First-principles data

1. Zr5CN4 (R-3m): r²SCAN E_hull (compound itself excluded from the hull) 16 meV per atom, cohesive energy of the solid 7.28 eV/atom, electronic density of states at the Fermi level N(E_F) 0.29 per eV per atom
2. BrCs₂PrTe₂ (P3̄m1): HSE (remark: 4f levels left out) calculated smallest direct band-gap energy E_g,dir 2.90 eV
3. Mg9Zn2As4Te5 (I-4m2), (103) surface: r2SCAN+rVV10 surface energy σ 0.6 J/m²
4. Ga₂GeLa₆ (P6̄2m), (202̄1) facet: r²SCAN surface energy σ 0.9 J/m²
5. MgGaS2Cl (P321): HSE calculated smallest direct band-gap energy E_g,dir 2.70 eV
6. Hf₃KN₄ (R3̄m): r²SCAN density 9.87 g/cm3, cohesive energy of the solid 6.55 eV/atom, electronic density of states at the Fermi level N(E_F) 0.15 per eV per atom
7. AsCd₂Se₂Y (P3̄m1): r2SCAN+rVV10 magnetization M 0.0 μB per atom
8. HgMg₃₄Se₃₆Zn (P3̄m1): the study of doping limits (r2SCAN+rVV10, against HSE06's band edges) E_pin(p-type) − E_VBM 0.06 eV, n-type pinning energy below the CBM 1.23 eV, lower of the two doping limits, each measured into the gap from its band edge 0.06 eV
9. Bi₃S₄ (R3̄m): r2SCAN+D4 magnetization M 0.0 μB per atom
10. Al₃HNa₄O₁₂Si₃ (P4̄3n), (110) facet: r²SCAN surface energy σ 0.9 J/m²
11. CsKSn2O3 (R-3m): HSE calculated smallest direct band-gap energy E_g,dir 1.49 eV, calculated band gap including spin-orbit coupling 1.40 eV
12. F₃Sb₂ (R3): r2SCAN+rVV10 magnetization M 0.0 μB per atom